Calculated properties

* a-InGaZnO₄ at a low density of 5.53 g/cm³, O atom (neighbours Ga at 1.86 Å (which has 4 O), Zn at 1.96 Å (4 O), Zn at 2.00 Å (4 O), Zn at 2.24 Å (4 O); 2.81 Å from the defect) at interstitial H (charge -1; as H on metal; nearest metals Zn at 1.6 Å, Ga at 2.0 Å, Zn at 3.0 Å, Zn at 3.1 Å and In at 3.2 Å): DFT-r2SCAN (remark: such values missed their lab check; a learned potential made the glass; usually not the lowest form at this charge) ¹⁷O quadrupole coupling C_Q (eQV_zz/h) -2.47 MHz, asymmetry parameter η of the electric field gradient tensor 0.61
* amorphous HfO2 with 6.7 OH per nm², reaction O-H* + Hf(MeCp)2Me2 → O-Hf(MeCp)2Me* + CH4 (Hf(MeCp)2Me2 = dimethylbis(methylcyclopentadienyl)hafnium) at a full inhibitor layer of acetic acid (bound by AcOH + OH* → C2H3O2* + H2O; 6.7 per nm²), less one molecule per cell,, 1.19 nm² cell, gas at 10 Pa: transition-state theory on r²SCAN+rVV10 (remark: not checked against measurements; a surface atom is drawn up, over an unknown barrier; an unconfirmed saddle; one patch of a glass that a learned potential made; with estimated vibrations) log10(r_net / s⁻¹) per site at 150 °C, competing reactions neglected -9.8, log10(r_net / s⁻¹) per site at 250 °C, competing reactions neglected -8.4, log10(r_net / s⁻¹) per site at 350 °C, competing reactions neglected -7.4
* otherwise H-saturated Si(110), reaction Si3H8(g) → Si2H5* + SiH3* (dissociative adsorption) at two bonded surface atoms (bare Si and bare Si), surface cell area 1.25 nm²: rev-vdW-DF2//r²SCAN+rVV10 (remark: not checked against measurements) adsorption energy before reaction, E(adsorbed) − E(separated) -0.61 eV, product energy referenced to the separated reactants -2.36 eV
* SnO2 (P42/mnm) with Ta on 3.12% of the Sn sites (8.6×10²⁰ cm⁻³), periodic array of neutral dopants, at the undoped r2SCAN lattice, no spin-orbit coupling: LAK on r²SCAN geometries (remark: the same calculation in HSE06 missed its lab check) optical effective mass of electrons m*_opt 0.393 m₀, bare plasma frequency ω_p 1.74 eV
* individual silver atom on otherwise adsorbate-free germanium (100) with rows of buckled dimers forming a p(2×2) structure, no chemical reaction with the support: HSE06+D3(BJ)//r²SCAN+rVV10 (remark: the same calculation in r2SCAN+rVV10 missed its lab check; may include a change of the surface itself) energy gain on adsorption of an isolated atom, E(slab) + E(free atom) − E(adatom/slab) 2.08 eV
* (101) surface of α-cristobalite SiO₂ with an areal chlorine density of 4.9 nm⁻², reaction BuSH → SBu* + H* (by S-H scission, opening one of the surface's Si-O bonds; BuSH = butanethiol), 1.63 nm² surface unit cell: ωB97M-V//r²SCAN+rVV10 (remark: not checked against measurements) energy of the adsorbed products relative to the separated reactants 0.94 eV
* gas-phase fragmentation of the MoCl(NH₂)⁻ anion to Cl⁻ and neutral Mo(NH₂): ωB97M-V//ωB97X-D3(BJ) (remark: not checked against measurements; a ground state's spin is unsure; a structure keeps a stray imaginary mode) energy change on dissociation at 0 K 1.99 eV
* isolated neutral F–As diatomic system, lowest-energy state found, with respect to the isolated atoms: scalar-relativistic Hartree-Fock (remark: not checked against measurements) pair potential V(r) at r = 0.45 Å 820.3 eV, pair potential V(r) at r = 0.5 Å 602.3 eV, pair potential V(r) at r = 0.6 Å 346.3 eV, pair potential V(r) at r = 0.7 Å 211.2 eV, pair potential V(r) at r = 0.8 Å 125.3 eV, pair potential V(r) at r = 0.9 Å 71.64 eV